[HSE12] Co4AgSe8 (space group F-43m), (001) surface, 10.0 Å film (remark: doubtful: it includes the strain energy of another functional's geometry): specific surface energy = 0.45 J m⁻²
[HISS] FePt2Ta (space group I4/mmm, #139): electronic density of states near the Fermi level (within about 0.2 eV) = 0.280 states/eV per atom, spin polarization P close to the Fermi level = -57.74 %, max. atomic spin moment m_s = 3.272 μB